Simulation summary

r²SCAN predicts that ZnS₃ (P-42₁m, no. 113) has a calculated least direct gap of 1.87 eV.

r²SCAN+rVV10 predicts that YAsO3 (P21/c) has a magnetic moment of 0.00 μB per atom.

r²SCAN gives Eu₂LaO₄Br (R-3m, no. 166) a density of 6.67 g/cm³ and a cohesive energy of 5.74 eV/atom.

HSE06+D3 gives ScOI (C2/m) a calculated least direct gap of 3.37 eV, a density of 4.88 g/cm³ and an energy above competing phases of -26 meV/atom.